Calculated properties

Calculations on H scission step BHOC(CF3)(CHC(CF3)(O))* → BOC(CF3)(CHC(CF3)(O))* + H* on the (100) facet of Rh with RPBE//rev-vdW-DF2 (remark: not checked against measurements) yield a reaction energy E_rxn, non-interacting separate adsorbates of -0.80 eV. With HSE06-D3(BJ)//r2SCAN+rVV10, we obtain for the reaction O-H* + AlMe3 → O-AlMe2* + CH4 (first ligand exchange) on hydroxylated α-Al2O3(0001), with 15.3 bridging OH per nm² (1.37 nm² cell) (remark: not checked against measurements) an energy change from the separated reactants to the separated products, at the energetically preferred site found of -2.74 eV. Calculations on H loss from SiH3N(C(CH3)(NCH(CH3)2))(CH(CH3)2)* on Cu(111) to give SiH2N(C(CH3)(NCH(CH3)2))(CH(CH3)2)* and H* with r2SCAN+rVV10//rev-vdW-DF2 (remark: not checked against measurements; a lower, chelated state may have been missed) yield a reaction energy E_rxn, non-interacting separate adsorbates of -0.50 eV. With HSE06-D3(BJ)//r2SCAN+rVV10, we obtain for the etch step COF2(g) → COF (on 1 Cu and 1 O) + F (on 2 Cu), with the surface's Cu-Cu formed, and Cu-Cu, Cu-Cu, Cu-O and Cu-O parted (COF2 breaking its C-F bond) on bare (111) facet of Cu2O (1.24 nm² slab cell) (remark: not checked against measurements; the reference surface relaxed to a lower form; the surface is metastable, as it has a lower form) a reaction energy referenced to the separated reactants of -1.44 eV. Calculations on the reaction CH2CHCH* → CHCHCH* + H* on Ni-terminated δ-Ni2Si(100) (axes b < a < c) precovered with 15.3 Si per nm² (1.05 nm² cell) with RPBE//rev-vdW-DF2 (remark: not checked against measurements; the surface itself rearranges) yield a reaction energy E_rxn, non-interacting separate adsorbates of 0.25 eV. Calculations on the dissociation of adsorbed CNH into adsorbed NH and adsorbed carbon on the Si-terminated HfSi(210) surface (axis setting b < c < a) with optB88-vdW//rev-vdW-DF2 (remark: not checked against measurements; the surface itself rearranges) yield a reaction energy E_rxn, non-interacting separate adsorbates of -0.72 eV. Calculations on the bond-breaking step that turns adsorbed CHCHCHCHCHC into adsorbed CCHCHCHCHC plus hydrogen adatom on Al/Ru-terminated RuAl(110) with RPBE//rev-vdW-DF2 (remark: not checked against measurements) yield a reaction energy E_rxn, non-interacting separate adsorbates of -0.28 eV. With rev-vdW-DF2, we obtain for N2H4* decomposition to NH2NH* + H* over Ru(10-15) in the presence of coadsorbed ethylcyclopentadienyl (EtCp) at 1.8 nm⁻² (slab cell with a surface area of 1.69 nm²) (remark: not checked against measurements) a reaction energy E_rxn, non-interacting separate adsorbates of -0.99 eV. With r2SCAN+rVV10, we obtain for the etch step *NH + HI(g) → I (held as an anion, near the surface but with no covalent bond to it) + *NH-H (HI splitting its H-I bond) on AlN(10-10), with one OH on each top Al and one H on each top N (0.93 nm² cell) (remark: not checked against measurements; other bonds change too; the surface is metastable, as it has a lower form) a ΔE_rxn from isolated reactants to product of -0.93 eV. With r2SCAN+rVV10//rev-vdW-DF2, we obtain for the elementary step Ir(1,5-cyclooctadiene)(cyclopentadienyl)* + O* → Ir(cyclo[CCH2CH2CHCHCH2CH2CH])(cyclopentadienyl)* + OH* over Ir(100) (cod: 1,5-cyclooctadiene) (remark: this method puts whole depositions too far uphill; an adsorbate's ring lies on the surface, and has nearly left its metal) a reaction energy E_rxn, non-interacting separate adsorbates of -3.71 eV. With rev-vdW-DF2//r2SCAN+rVV10, we obtain for the etch step XeF2(g) → F (on 3 Ta) + XeF (near the surface, with no covalent bond to it) (XeF2 breaking its Xe-F bond) on bare TaN(0001) in the θ phase, ending in Ta (0.89 nm² slab cell) (remark: not checked against measurements; its electronic state is in doubt; the surface is metastable, as it has a lower form) a reaction energy referenced to the separated reactants of -4.43 eV. Calculations on the reaction C6H6* → cyclo[CCHCHCHCHCH]* + H* on Ru/Si-terminated CsCl-type RuSi(110) precovered with 14.4 Si per nm² (0.97 nm² cell) with rev-vdW-DF2 (remark: not checked against measurements; the surface itself rearranges) yield a reaction energy E_rxn, non-interacting separate adsorbates of -0.02 eV.